DFT results

inward migration of chlorine at the Si/Ti-terminated (0001) surface of Ti5Si3, Cl coverage 2.1 × 10¹⁴ cm⁻², on-surface → subsurface (to 2.15 Å depth), lowest-energy site for each
functional: RPBE on rescaled rev-vdW-DF2 geometries
remark: not checked against measurements
overall energy barrier without zero-point correction: 3.99 eV

5-coordinate surface site on α-AlF3(01-12), ligand transfer F* + SiCl(CH3)3 → Cl* + SiF(CH3)3, which hands Cl to a top Al atom (originally bonded to 5 F), simulation cell with a 1.92 nm² cross-section parallel to the surface
functional: RPBE//r²SCAN+rVV10
remark: r2SCAN+rVV10 missed its lab check on barriers; a more strongly bound state lies off this path; the ligand ends on another atom
overall energy barrier, desorption included (largest energy rise from any state to any later state): 0.82 eV

hydroxyl-terminated hexagonal La2O3(0001) with a surface OH density of 10.0 nm⁻², reaction O-H* + La(iPrCp)3 → O-La(iPrCp)2* + iPrCpH (first ligand exchange), cell cross-section 1.20 nm² parallel to the surface
functional: rev-vdW-DF2//r²SCAN+rVV10
remark: r2SCAN+rVV10 missed its lab check on barriers; a higher saddle may lie on the way
overall activation energy, largest rise from any state to a later one, with desorption included: 0.94 eV

inward migration of fluorine at the Si/Ti-terminated (210) surface of TiSi, axes b < c < a, the most weakly bound atom of an adsorbed layer of 10.3 F atoms/nm² (10 per cell), with the others left on the surface, from its most stable site on the surface to that up to 2.15 Å deep
functional: BEEF-vdW on rescaled rev-vdW-DF2 geometries
remark: not checked against measurements; metastable, as a structure with a displaced host atom lies lower
overall energy barrier without zero-point correction: 2.46 eV

outward S diffusion at stepped Ir(211), θ_S = 1.4 nm⁻², IS: lowest subsurface minimum at depth ≤ 2.15 Å, FS: lowest on-surface minimum
functional: RPBE on rescaled rev-vdW-DF2 geometries
remark: not checked against measurements; a host atom moved far off its site; the saddle leads to a state with a displaced host atom
overall energy barrier without zero-point correction: 0.15 eV

AlN(10-10), with one NH2 on each top Al and one H on each top N, reaction N-H* + N-Ta(NH2)4* → (N)2Ta(NH2)3* + NH3 (condensation; following N-H* + TaCl5 → N-TaCl4* + HCl and then N-TaCl4* + NH3 → N-TaCl3(NH2)* + HCl and then N-TaCl3(NH2)* + NH3 → N-TaCl2(NH2)2* + HCl and then N-TaCl2(NH2)2* + NH3 → N-TaCl(NH2)3* + HCl and then N-TaCl(NH2)3* + NH3 → N-Ta(NH2)4* + HCl; the grafted Ta is bonded to one N of the surface), 0.93 nm² cell
functional: RPBE//r²SCAN+rVV10
remark: not checked against measurements; a surface group had already gained or lost an atom, unlike in the equation; the path ends above the lowest product, and the step's own rise may be far lower; the starting fragment isn't quite the equation's
overall activation energy, largest rise from any state to a later one, with desorption included: 0.53 eV

inward diffusion of C at the ferromagnetic Co(0001) surface, 2.1 C atoms/nm², from its most stable site up to 2.15 Å deep to that 2.15 to 4.3 Å deep
functional: BEEF-vdW on rescaled rev-vdW-DF2 geometries
remark: the same calculation in rev-vdW-DF2 missed its lab check; a lower route may have been missed
overall energy barrier without zero-point correction: 1.74 eV

InF3(01-12) facet, ligand transfer F* + AlCl2(CH3) → Cl* + AlFCl(CH3), which hands Cl to a top In atom (originally bonded to 6 F), simulation cell with a 1.17 nm² cross-section parallel to the surface
functional: RPBE//r²SCAN+rVV10
remark: r2SCAN+rVV10 missed its lab check on barriers; no saddle was found; the barrier from the intact adsorbed state is unknown; the path is probably at a poor site
overall energy barrier, desorption included (largest energy rise from any state to any later state): 0.25 eV

Si(100)-(2×1), with one H on each dimer atom, reaction Si-H* + FeCp2 → Si-Fe(C5H5)* + CpH (ligand exchange on a hydrogen-ended surface), 1.18 nm² cell
functional: rev-vdW-DF2//r²SCAN+rVV10
remark: not checked against measurements; a spin crossing wasn't calculated; its electronic state is in doubt
overall activation energy, largest rise from any state to a later one, with desorption included: 2.41 eV

Ta(110) with 4.9 Cl per nm² on its terrace, etch step *TaO + *Cl → TaOCl(g) (the Ta is an adatom, and takes Cl from the terrace), 1.23 nm² cell
functional: rev-vdW-DF2//r²SCAN+rVV10
remark: not checked against measurements; a higher saddle may lie on the way; its electronic state is in doubt; other bonds change too; the open-shell product is less sure
overall energy barrier, desorption included (largest energy rise from any state to any later state): 5.39 eV

inward diffusion of N at the Ni/Si-terminated NiSi(010) surface, axes b < a < c, 1.7 N atoms/nm², from its most stable site on the surface to that up to 2.15 Å deep
functional: BEEF-vdW on rescaled rev-vdW-DF2 geometries
remark: not checked against measurements; a whole plane shifted sideways, so it may depend on the slab's size
overall energy barrier without zero-point correction: 2.12 eV

Ru(10-10) with 6.5 Cl/nm² on the terrace, etch step *RuCl3 + *Cl → RuCl4(g) (the Ru is an adatom, and takes Cl from the terrace), simulation cell with a 0.92 nm² cross-section parallel to the surface
functional: rev-vdW-DF2//r²SCAN+rVV10
remark: not checked against measurements; a structure isn't fully relaxed; its electronic state is in doubt; r2SCAN+rVV10's magnetism here may be an artefact; the open-shell product is less sure
overall energy barrier, desorption included (largest energy rise from any state to any later state): 5.63 eV

inward diffusion of N at the Mo/Si-terminated tetragonal MoSi2(110) surface, the most weakly bound atom of an adsorbed layer of 9.3 N atoms/nm² (5 per cell), with the others left on the surface, from its most stable site up to 2.15 Å deep to that 2.15 to 4.3 Å deep
functional: BEEF-vdW on rescaled rev-vdW-DF2 geometries
remark: not checked against measurements; the layer reconstructs the surface, and other reconstructions may be lower; a whole plane shifted sideways, so it may depend on the slab's size
overall energy barrier without zero-point correction: 3.59 eV

5-coordinated surface site of GaF3 (01-12), ligand transfer F* + SiCl4 → Cl* + SiFCl3, which hands Cl to a top Ga atom (originally bonded to 5 F), simulation cell with a 2.01 nm² cross-section parallel to the surface
functional: ωB97M-V//r²SCAN+rVV10
remark: r2SCAN+rVV10 missed its lab check on barriers; a more strongly bound state lies off this path
overall energy barrier, desorption included (largest energy rise from any state to any later state): 0.52 eV

inward diffusion of N at the Si-terminated PtSi(011) surface, axes b < a < c, 1.3 N atoms/nm², from its most stable site up to 2.37 Å deep to that 2.37 to 4.73 Å deep
functional: BEEF-vdW on rescaled rev-vdW-DF2 geometries
remark: not checked against measurements; a whole plane shifted sideways, so it may depend on the slab's size
overall energy barrier without zero-point correction: 1.33 eV

outward N diffusion at IrSi(011) (Si-terminated), b < a < c setting, least strongly bound N of an adlayer of 5.1 nm⁻² (4/cell), others kept on the surface, most stable subsurface site (≤ 2.15 Å deep) → most stable surface site
functional: rev-vdW-DF2
remark: not checked against measurements; the layer reconstructs the surface, and other reconstructions may be lower; a whole plane shifted sideways, so it may depend on the slab's size; metastable, as a structure with another adatom moved lies lower; the saddle leads to a state with another adatom moved
overall energy barrier without zero-point correction: 1.35 eV
zero-point energy correction to the barrier: -0.04 eV
attempt frequency at 300 °C: 9.3e+12 s⁻¹

monoclinic HfO2(001) after amination, with 3.8 bridging NH2 and 3.8 bridging OH per nm², etch step *Hf + *OH + HF(g) + NH3(g) → *Hf-F + H2O(g) + NH3(g) (HF turning OH into H2O, with NH3 as the proton's relay), simulation cell with a 1.06 nm² cross-section parallel to the surface
functional: rev-vdW-DF2//r²SCAN+rVV10
remark: not checked against measurements; a higher saddle may lie on the way; other bonds change too; the barrier may be largely the molecule's release from another site; the path doesn't form the gaseous product; the surface is metastable, as it has a lower form
overall energy barrier, desorption included (largest energy rise from any state to any later state): 1.33 eV

hydrogen in-diffusion at Ti(0001), 1.9 H atoms/nm², from the lowest-energy site within 2.15 Å below the surface to the lowest-energy site at a depth of 2.15–4.3 Å
functional: RPBE on rescaled rev-vdW-DF2 geometries
remark: the same calculation in rev-vdW-DF2 missed its lab check; magnetic, but relaxed without spin
overall energy barrier without zero-point correction: 0.48 eV

outward diffusion of C at the TiN(100) surface, θ_C = 1.4 nm⁻², IS: lowest subsurface minimum at depth ≤ 2.15 Å, FS: lowest on-surface minimum
functional: rev-vdW-DF2
remark: not checked against measurements; a host atom moved far off its site
overall energy barrier without zero-point correction: 0.99 eV
zero-point energy correction to the barrier: -0.03 eV
attempt frequency at 300 °C: 1e+13 s⁻¹

HfF4(100) facet, ligand transfer F* + SiI4 → I* + SiFI3, which hands I to a top Hf atom (originally bonded to 6 F), simulation cell with a 1.52 nm² cross-section parallel to the surface
functional: rev-vdW-DF2//r²SCAN+rVV10
remark: r2SCAN+rVV10 missed its lab check on barriers; the product has a lower form
overall energy barrier, desorption included (largest energy rise from any state to any later state): 0.99 eV

F out-diffusion at the Si-terminated tetragonal WSi2(112) surface, surface coverage of 4.8 F atoms per nm², 4 per supercell, most weakly adsorbed atom going from its most favorable site no deeper than 2.15 Å to its most favorable surface site, the rest left on the surface
functional: r²SCAN+rVV10 on rescaled rev-vdW-DF2 geometries
remark: not checked against measurements; a host atom moved far off its site; the saddle leads to a state with another adatom moved
overall energy barrier without zero-point correction: 1.16 eV

β-Si3N4(0001) with surface densities of 6.0 NH2/nm² and 6.0 NH/nm², etch step (*N)2(*NH)Si(NH2) + HF(g) + HF(g) → (*N)(*NH)SiF(NH2) + *NH + HF(g) (HF breaking the Si-N back bond (to *N), with a second HF as the proton's relay), simulation cell with a 1.50 nm² cross-section parallel to the surface
functional: RPBE//r²SCAN+rVV10
remark: r2SCAN+rVV10 missed its lab check on barriers; a better way to the gas may need less; a higher saddle may lie on the way; the saddle covers only a later part of the step
overall energy barrier, desorption included (largest energy rise from any state to any later state): 2.26 eV

outward C diffusion at Al3Ti(110) (Al-terminated), θ_C = 1.4 nm⁻², IS: lowest subsurface minimum at depth ≤ 2.15 Å, FS: lowest on-surface minimum
functional: BEEF-vdW on rescaled rev-vdW-DF2 geometries
remark: not checked against measurements
overall energy barrier without zero-point correction: 1.49 eV

MgF2(110) facet, ligand transfer F* + SiBr4 → Br* + SiFBr3, which hands Br to a top Mg atom (originally bonded to 5 F), simulation cell with a 1.58 nm² cross-section parallel to the surface
functional: RPBE//r²SCAN+rVV10
remark: r2SCAN+rVV10 missed its lab check on barriers; a more strongly bound state lies off this path
overall energy barrier, desorption included (largest energy rise from any state to any later state): 1.05 eV